| Compound | Functional | Result |
|---|---|---|
| Fm-3m Co(100) on I-42m Zr3GeO8(001) | r2SCAN+rVV10 | minimum atom–atom distance between film and substrate 2.01 Å; interface dipole (ID) 0.06 eV |
| Er(10-11) on top of AgGaSe2(101) | r2SCAN+rVV10 | minimum atom–atom distance between film and substrate 2.67 Å; interface dipole (ID) -1.10 eV |
| P63/mmc Ti2AlN(10-10) on F-43m AlSb(110) | r2SCAN+rVV10 | minimum atom–atom distance between film and substrate 2.56 Å; interface dipole (ID) -0.48 eV |
| TiSe(10-10) on top of BAs(100) | r2SCAN+rVV10 | minimum atom–atom distance between film and substrate 2.14 Å; interface dipole (ID) -1.46 eV |
| TiSb2(110) on top of BaCu2O2(100) | r2SCAN+rVV10 | minimum atom–atom distance between film and substrate 1.94 Å; interface dipole (ID) 2.23 eV |
| YGa2(10-11) on top of hexagonal Si3N4(10-10) | r2SCAN+rVV10 | minimum atom–atom distance between film and substrate 2.13 Å; interface dipole (ID) -0.64 eV |
| Mn3Ga(112) on top of rhombohedral Al2O3(01-12) | r2SCAN+rVV10 | minimum atom–atom distance between film and substrate 2.14 Å; interface dipole (ID) 0.86 eV |
| ZrIr3(110) on top of Cu2GeSe3(010) | r2SCAN+rVV10 | minimum atom–atom distance between film and substrate 2.36 Å; interface dipole (ID) -0.09 eV |
| SiC(110) (F-43m) on top of B6As(10-11) | r2SCAN+rVV10 | minimum atom–atom distance between film and substrate 1.69 Å; interface dipole (ID) -0.51 eV |
| Zr(0001) on top of CaSc2O4(100) | r2SCAN+rVV10 | minimum atom–atom distance between film and substrate 2.06 Å; interface dipole (ID) 2.80 eV |
| CoPt(001) on top of triclinic HfZrO4(001) [baddeleyite (001)] | r2SCAN+rVV10 | minimum atom–atom distance between film and substrate 2.01 Å; interface dipole (ID) 0.46 eV |
| MoSi2(101) on top of Se(10-10) | r2SCAN+rVV10 | minimum atom–atom distance between film and substrate 2.22 Å; interface dipole (ID) 0.24 eV |
| TbAs(100) on top of ThOS(001) | r2SCAN+rVV10 | minimum atom–atom distance between film and substrate 2.69 Å; interface dipole (ID) -1.03 eV |
| ZrSiS(001) on top of Ba2SnO4(001) | r2SCAN+rVV10 | minimum atom–atom distance between film and substrate 3.25 Å; interface dipole (ID) 1.05 eV |
| C2/m TaAs2(100) on Pnma GeSe(100) | r2SCAN+rVV10 | minimum atom–atom distance between film and substrate 2.55 Å; interface dipole (ID) 0.93 eV |
| Ge(111) on top of InSe(0001) (P63/mmc) | r2SCAN+rVV10 | minimum atom–atom distance between film and substrate 3.40 Å |
| Fm-3m YSb(100) on P21 HfZrO4(001) [ferroelectric hafnia (100)] | r2SCAN+rVV10 | minimum atom–atom distance between film and substrate 2.16 Å; interface dipole (ID) -0.04 eV |
| fcc Co(110) on top of Sr2PdO3(001) | r2SCAN+rVV10 | minimum atom–atom distance between film and substrate 1.83 Å; interface dipole (ID) 2.39 eV |
| Ag2F(01-11) on top of Te3SeO8(001) | r2SCAN+rVV10 | minimum atom–atom distance between film and substrate 2.45 Å; interface dipole (ID) 0.57 eV |
| CaS(100) on top of SiO2(001) (P41212) | r2SCAN+rVV10 | minimum atom–atom distance between film and substrate 2.11 Å |
| body-centered cubic W(100) on top of CaCl2(010) | r2SCAN+rVV10 | minimum atom–atom distance between film and substrate 2.48 Å; interface dipole (ID) 0.14 eV |
| B13C2(01-15) on top of MgO(100) | r2SCAN+rVV10 | minimum atom–atom distance between film and substrate 1.49 Å; interface dipole (ID) 2.65 eV |
| NbSi2(0001) on top of ThO2(111) | r2SCAN+rVV10 | minimum atom–atom distance between film and substrate 1.76 Å; interface dipole (ID) 1.13 eV |
| hexagonal Co(10-10) on top of KYS2(10-11) | r2SCAN+rVV10 | minimum atom–atom distance between film and substrate 2.22 Å; interface dipole (ID) 2.04 eV |